crystal  space group  theory  density of electronic states g(E) within roughly 0.2 eV on either side of the Fermi level [states/eV per atom]
MgAg2SnSe4  C2/m  PW91  0.348